DFT results

Calculations on CrPd9Zn2 (P4/mmm) with DFT-r2SCAN yield a total magnetic moment per atom of 0.00 μ_B/atom. Calculations on CeTh3N4 (Cmmm) with DFT-r2SCAN yield a total magnetic moment per atom of 0.00 μ_B/atom. Calculations on K3Fe2Cl9 (P-3m1) with r2SCAN+U+rVV10 yield a total magnetic moment per atom of 0.00 μ_B/atom. Calculations on Cu3O2(SO4) (P21) with r2SCAN+U yield a total magnetic moment per atom of 0.00 μ_B/atom. Calculations on Co2Ni5Pd5 (C2/m) with DFT-r2SCAN yield a total magnetic moment per atom of 0.80 μ_B/atom. Calculations on CuS3O9 (Cc) with DFT-r2SCAN yield a total magnetic moment per atom of 0.00 μ_B/atom. With DFT-r2SCAN, we obtain for Sr2Pt7O18 (P-1) a total magnetic moment per atom of 0.15 μ_B/atom. Calculations on Sr2CoPdO6 (P-1) with r2SCAN+U yield a total magnetic moment per atom of 0.00 μ_B/atom. With DFT-r2SCAN, we obtain for La6Co2Sn (C2/m) a total magnetic moment per atom of 0.00 μ_B/atom. Calculations on Ba6ZnN2 (C2/m) with r2SCAN+rVV10 yield a total magnetic moment per atom of 0.00 μ_B/atom. Calculations on CrNb3Se6 (P1) with DFT-r2SCAN yield a total magnetic moment per atom of 0.30 μ_B/atom. Calculations on CaMn2HfO6 (R3) with r2SCAN+U yield a total magnetic moment per atom of 0.80 μ_B/atom.